DFT results

[GGA-PBEsol] Rb4GaVF12 (P-3m1), neutral Rb self-interstitial (Rb_i), 36 atoms per supercell: maximum displacement of a host atom from its unrelaxed position = 1.298 Å